DFT results

Formula	Space group	Method	Result
La2Pd4CuGe3	P-4m2	r2SCAN	⟨q$_{Bader}$⟩(La) 1.63 e; ⟨q$_{Bader}$⟩(Pd) -0.73 e; ⟨q$_{Bader}$⟩(Cu) -0.04 e; ⟨q$_{Bader}$⟩(Ge) -0.10 e
InSb$_{3}$	Amm2	r2SCAN+rVV10	⟨q$_{Bader}$⟩(In) 0.48 e; ⟨q$_{Bader}$⟩(Sb) -0.16 e
Al$_{9}$Fe$_{2}$Ba	P6/mmm	r2SCAN	⟨q$_{Bader}$⟩(Ba) 1.18 e; ⟨q$_{Bader}$⟩(Fe) -4.91 e; ⟨q$_{Bader}$⟩(Al) 0.96 e
PaYRb$_{2}$Se$_{4}$	P2/m	r2SCAN+rVV10	⟨q$_{Bader}$⟩(Rb) 0.78 e; ⟨q$_{Bader}$⟩(Y) 1.94 e; ⟨q$_{Bader}$⟩(Pa) 1.92 e; ⟨q$_{Bader}$⟩(Se) -1.35 e
TaCo5Ga4	P4/mmm	r2SCAN	⟨q$_{Bader}$⟩(Ta) 0.96 e; ⟨q$_{Bader}$⟩(Co) -0.41 e; ⟨q$_{Bader}$⟩(Ga) 0.28 e
RuMnY$_{2}$Si$_{2}$	P-4m2	r2SCAN	⟨q$_{Bader}$⟩(Y) 1.52 e; ⟨q$_{Bader}$⟩(Mn) 0.41 e; ⟨q$_{Bader}$⟩(Ru) -1.04 e; ⟨q$_{Bader}$⟩(Si) -1.21 e
IrMg$_{3}$Ba	Pm-3m	r2SCAN	⟨q$_{Bader}$⟩(Ba) 1.09 e; ⟨q$_{Bader}$⟩(Mg) 1.24 e; ⟨q$_{Bader}$⟩(Ir) -4.82 e
La$_{3}$N$_{2}$Cl	P6$_{3}$/mmc	r2SCAN	⟨q$_{Bader}$⟩(La) 1.51 e; ⟨q$_{Bader}$⟩(N) -1.84 e; ⟨q$_{Bader}$⟩(Cl) -0.86 e